Task: estimate the DFT (PBEsol) result for the band of the C-C stretch of CH bonded to two C and Hf (mixed with the bend of CH bonded to two C and Hf; the highest in wavenumber of 3 such; one mode per cell) at the reacting site after the step N-H* + Hf(MeCp)2Me(OMe) → N-Hf(MeCp)2(OMe)* + CH4 on (0001) face of beta-Si3N4 carrying 6.0 NH2 sites and 6.0 NH sites per nm² (1.5 nm² cell) (remark: such values missed their lab check in r2SCAN+rVV10; the product may have lower forms).
Answer: harmonic vibrational frequency 1496 cm⁻¹

Task: estimate the DFT (PBEsol) result for the band of the wag of GeH2 bonded to Ge and Si (one mode per cell) at the reacting site after the step Ge2H6(g) → Ge2H5* + H* (at neighbouring atoms of two dimers in one row (bare Si and bare Si)) on bare silicon (001) surface with a 2×1 reconstruction (2.4 nm² cell) (remark: the product may have lower forms).
Answer: harmonic vibrational frequency 570 cm⁻¹

Q: What does DFT (r2SCAN) give for a complex of interstitial N and substitutional N on the C site in 4H-SiC (4H polytype, charge 0, Cs symmetry, local vibrational mode: the highest of 5, shared by the defect's N and N)?
A: The harmonic frequency is 1227 cm⁻¹ and the vibrational frequency in the harmonic approximation with both defect N atoms labeled as ¹⁵N rather than ¹⁴N is 1186 cm⁻¹.

Q: What does DFT (PBEsol) give for the band of the O-H stretch of hydrogen-bonded OH bonded to two Hf (one mode per cell) at the reacting site after the step OH* + EtSH → SEt* + H2O on hydroxylated monoclinic HfO2(-111) slab carrying 2.3 bridging and 2.3 terminal OH groups per square nanometer (1.3 nm² cell) (remark: such values missed their lab check in r2SCAN+rVV10; the product may have lower forms)?
A: The harmonic vibrational frequency is 2829 cm⁻¹.

Q: What does DFT (r2SCAN) give for interstitial C in α-Al2O3 (charge 0, C1 symmetry, local vibrational mode: the highest of 2, mainly a stretch of O-C) (remark: its lab check passed, but had no case like this)?
A: The harmonic frequency is 1380 cm⁻¹, the harmonic frequency with ¹³C substituted for ¹²C at the defect C atom is 1350 cm⁻¹ and the ¹⁸O-labelled mode wavenumber in the harmonic approximation (label replacing one ¹⁶O at 1.31 Å from the C of the defect) is 1346 cm⁻¹.

Q: What does DFT (PBEsol) give for the band of the Si-N stretch of NH bonded to Hf and Si (mixed with the motion of the slab's own bonds; bend of NH bonded to Hf and Si; one mode per cell) at the reacting site after the step N-H* + Hf(NEtMe)4 → N-Hf(NEtMe)3* + HNEtMe on α-cristobalite SiO2(101) with 4.9 NH2 per nm² (1.6 nm² cell) (remark: such values missed their lab check in r2SCAN+rVV10; one of several forms of this termination; the product may have lower forms)?
A: The harmonic vibrational frequency is 911 cm⁻¹.

Q: What does RPBE at r2SCAN's lattice give for interstitial B in zinc blende SiGe (an ordered alloy, charge -1, Cs symmetry, local vibrational mode: the highest of 5 found about its light atoms) (remark: the defect has a further local mode, which wasn't calculated; may depend on the cell's size and k-points)?
A: The harmonic frequency is 657 cm⁻¹.

Task: estimate the DFT (PBEsol) result for the band of the O-H stretch of OH bonded to two Zr (5 modes per cell) at the reacting site before the step O-H* + HfCl4 → O-HfCl3* + HCl on hydroxylated monoclinic ZrO2(-111), with 4.5 bridging OH per nm² (1.3 nm² cell) (remark: such values missed their lab check in r2SCAN+rVV10).
Answer: intensity-weighted mean harmonic frequency 3656 cm⁻¹

Task: estimate the HSE06 at r2SCAN's lattice result for a complex of interstitial H and substitutional C on the As site in GaAs (charge 0, C3v symmetry, local vibrational mode: the 2nd highest of 4, a bend or wag of H across its bond to C, 2-fold degenerate).
Answer: harmonic wavenumber for a supercell of 64 lattice sites with single-k-point sampling 800 cm⁻¹

Q: What does r2SCAN+rVV10 give for the band of the Hf-O stretch of O bonded to Hf and three In (mixed with the skeletal bend at In bonded to six O; one mode per cell) at the reacting site after the step O-H* + HfCl4 → O-HfCl3* + HCl on (111)-oriented bixbyite In2O3 with a hydroxylated surface (bridging OH: 3.4 nm⁻²) (1.8 nm² cell) (remark: such values missed their lab check in r2SCAN+rVV10; the product may have lower forms)?
A: The harmonic vibrational frequency is 694 cm⁻¹ and the harmonic frequency ω of the deuterated analog (D for H) is 703 cm⁻¹.

Task: estimate the DFT (PBEsol) result for the band of the antisymmetric C-H stretch of CH3 bonded to Si (2 modes per cell) at the reacting site after the step SiH3CH3(g) → SiH2CH3* + H* (at two bonded surface atoms (bare Ge and bare Ge)) on (110)-oriented germanium with hydrogen surface termination outside the reaction site (1.4 nm² cell) (remark: the product may have lower forms).
Answer: intensity-weighted mean harmonic frequency 3043 cm⁻¹

Q: What does HSE06 at r2SCAN's lattice give for a complex of interstitial H and substitutional N on the O site in ZnO (charge 0, Cs symmetry, local vibrational mode: the 3rd highest of 3, a bend or wag of H across its bond to N)?
A: The harmonic frequency is 786 cm⁻¹.

Task: estimate the r2SCAN+rVV10 result for the band of the antisymmetric N-H stretch of weakly hydrogen-bonded NH2 bonded to Al and Hf (one mode per cell) at the reacting site after the step N-H* + Hf(NEtMe)4 → N-Hf(NEtMe)3* + HNEtMe on NH2/H-terminated AlN(10-10) (one NH2 on each surface Al, one H on each surface N) (0.9 nm² cell) (remark: noisy force constants; the product may have lower forms).
Answer: harmonic vibrational frequency 3432 cm⁻¹ and harmonic frequency ω of the deuterated analog (D for H) 2520 cm⁻¹

Task: estimate the ωB97X-D3(BJ) result for gaseous Ir(N2)⁻ (singlet, anion of: (dinitrogen)iridium) (remark: a ground state's spin is unsure).
Answer: harmonic wavenumber of normal mode 1 of 4 in order of increasing frequency 426 cm⁻¹, harmonic wavenumber of normal mode 2 of 4 in order of increasing frequency 427 cm⁻¹, harmonic wavenumber of normal mode 3 of 4 in order of increasing frequency 557 cm⁻¹ and harmonic wavenumber of normal mode 4 of 4 in order of increasing frequency 2127 cm⁻¹

Task: estimate the RPBE at r2SCAN's lattice result for substitutional P on the Ga site in monoclinic Ga2O3 (charge +2, at a 4-fold site of Ga, Cs symmetry, local vibrational mode: the 2nd highest of 4) (remark: its lab check passed, but had no case like this).
Answer: harmonic frequency 944 cm⁻¹

Q: What does ωB97X-D3(BJ) give for gaseous Bi(OH) (name: hydroxobismuth)?
A: The harmonic wavenumber of normal mode 1 of 3 in order of increasing frequency is 570 cm⁻¹, the harmonic wavenumber of normal mode 2 of 3 in order of increasing frequency is 788 cm⁻¹ and the harmonic wavenumber of normal mode 3 of 3 in order of increasing frequency is 3882 cm⁻¹.